{"compound": "ZnInPSe", "space_group": "R3m", "method": "AMSET without the carriers' screening of phonons (r2SCAN's bands fitted to HSE06's, with spin-orbit coupling)", "Fröhlich scattering fraction for holes in the impurity-free crystal at 600 K [%]": 94, "AMSET p-type PF_best/PF_worst at 600 K and the optimal doping for the best axis": 1.4, "AMSET best-axis power factor S²σ at optimal hole doping at 600 K [μW/(cm K²)]": 20.0, "AMSET-predicted p-type electrical conductivity at a carrier density of 10¹⁹ cm⁻³ and T = 600 K [S/cm]": 34, "μ_p from AMSET at 600 K and 10¹⁹ holes/cm³ [cm²/Vs]": 21}
{"compound": "AgAl₂CuS₄", "space_group": "I4̄2m", "method": "AMSET without the carriers' screening of phonons (r2SCAN's bands fitted to HSE06's, with spin-orbit coupling)", "Fröhlich scattering fraction for holes in the impurity-free crystal at 600 K [%]": 97, "AMSET p-type PF_best/PF_worst at 600 K and the optimal doping for the best axis": 2.0, "AMSET best-axis power factor S²σ at optimal hole doping at 600 K [μW/(cm K²)]": 11.0, "AMSET-predicted p-type electrical conductivity at a carrier density of 10¹⁹ cm⁻³ and T = 600 K [S/cm]": 8, "μ_p from AMSET at 600 K and 10¹⁹ holes/cm³ [cm²/Vs]": 5}